First-principles data

Rb₃CrO₈ [I4̄2m] was studied in DFT-r2SCAN, where its net spin moment equals 0.1 Bohr magnetons per atom. Rb4HgF7 [C2/m] was studied in DFT-r2SCAN, where its net spin moment equals 0.0 Bohr magnetons per atom. Mo₃SeCl₇ [Cm] was studied in r²SCAN+U+rVV10, where its net spin moment equals 0.0 Bohr magnetons per atom. Within DFT-r2SCAN, LaScP [P4/nmm] is found to have a net spin moment of 0.3 Bohr magnetons per atom. Within DFT-r2SCAN, TaTi [P4/mmm] is found to have a net spin moment of 0.0 Bohr magnetons per atom. TiMnLa₂S₆ [P2₁/c] was studied in DFT-r2SCAN, where its net spin moment equals 0.0 Bohr magnetons per atom. PuNp₂O₆ [Immm] was studied in DFT-r2SCAN, where its net spin moment equals 0.0 Bohr magnetons per atom. Within DFT-r2SCAN, InSc₂La₈ [C2/m] is found to have a net spin moment of 0.0 Bohr magnetons per atom. Al₄Co₃ [R3̄m] was studied in DFT-r2SCAN, where its net spin moment equals 0.0 Bohr magnetons per atom. Pb₃Pt₂PdEu₂La [Amm2] was studied in DFT-r2SCAN, where its net spin moment equals 0.0 Bohr magnetons per atom. Tl2TcCl2F4 [C2/m] was studied in DFT-r2SCAN, where its net spin moment equals 0.0 Bohr magnetons per atom. Within r²SCAN+rVV10, Rb4Ce3YS8 [R-3m] is found to have a net spin moment of 0.1 Bohr magnetons per atom. Within DFT-r2SCAN, AuPt₂Ti₃ [P4/mmm] is found to have a net spin moment of 0.0 Bohr magnetons per atom. Within r²SCAN+U, RhNi₂Cu₃O₆ [C2/m] is found to have a net spin moment of 0.2 Bohr magnetons per atom. Within DFT-r2SCAN, Mn3Co [P-1] is found to have a net spin moment of 0.0 Bohr magnetons per atom. Within DFT-r2SCAN, CuNi₂Ba [R3̄m] is found to have a net spin moment of 0.0 Bohr magnetons per atom. Within DFT-r2SCAN, Ru₅FeMn₆ [Immm] is found to have a net spin moment of 0.0 Bohr magnetons per atom. ReAm₆O₁₂ [R3̄] was studied in DFT-r2SCAN, where its net spin moment equals 1.9 Bohr magnetons per atom. Within r²SCAN+U, NbCrRa₂O₆ [Fm3̄m] is found to have a net spin moment of 0.0 Bohr magnetons per atom. SnMn₄Nb [F4̄3m] was studied in DFT-r2SCAN, where its net spin moment equals 0.0 Bohr magnetons per atom. Within DFT-r2SCAN, Cs₂BO₃ [P6₃/mmc] is found to have a net spin moment of 0.2 Bohr magnetons per atom. Within r²SCAN+U+rVV10, MnCa₂KCl₈ [P2/m] is found to have a net spin moment of 0.0 Bohr magnetons per atom. FeCeKSe₃ [Cmcm] was studied in r²SCAN+rVV10, where its net spin moment equals 0.0 Bohr magnetons per atom. FePt5 [C2/m] was studied in DFT-r2SCAN, where its net spin moment equals 0.9 Bohr magnetons per atom.